{"compound": "Ru(0001), with a quarter layer of O in hcp hollows (2×2)", "system": "Zr atom (bonded to 3 N and 5 C, and to O of the surface) of intact adsorbed ZrCp(NMe2)3, coverage 0.99 per nm²", "method": "PBEsol ΔSCF on r²SCAN+rVV10 geometries", "remark": "not checked against measurements; less sure for a transition metal in a compound", "core-level Zr 3d5/2 binding-energy shift (relative to Zr bonded to 3 N and 5 C in gaseous ZrCp(NMe2)3, after adding the adsorbate-free surface's work function) [eV]": 0.44}
{"compound": "bare W(110) slab", "system": "reaction Mo(MeCp)(CO)2(NO) → O* + C8H7MoNO2* (Mo(MeCp)(CO)2(NO) = dicarbonyl(methylcyclopentadienyl)(nitrosyl)molybdenum) at a full inhibitor layer of (dimethylamino)trimethylsilane (bound by SiMe3(NMe2) → SiC5H14N* + ½ H2; 2.0 per nm²), cell footprint 1.48 nm²", "method": "rev-vdW-DF2//r²SCAN+rVV10", "remark": "not checked against measurements; the inhibitors move aside, over an unknown barrier", "energy change of reaction from isolated reactants to adsorbed products [eV]": -4.14}
{"compound": "bilayer α-In2Se3 with oppositely polarized layers (tetrahedral sides outward) sliding from AbBcA BaCcB into AbBcA CbAaC registry", "system": "ε_xx = ε_yy = +2%, atomic planes listed from the bottom, A/B/C for anions and a/b/c for cations", "method": "LDA", "remark": "not checked against measurements", "energy per unit length of a shear soliton (FK model) [eV/nm]": 0.772, "tensile domain-wall energy per unit length in the FK model [eV/nm]": 1.370, "tensile DW width (FK model) [nm]": 5.16}
{"compound": "hydrogen interstitial defect in amorphous In-Ga-Zn oxide of metal composition In:Ga:Zn = 2:1:3", "system": "sample #5, 162 atoms", "method": "DD-PBE0", "remark": "a learned potential made the glass; the activation energy is too high, to judge by measurements", "E_m (long-range, from the deepest site), q = +1 [eV]": 1.52}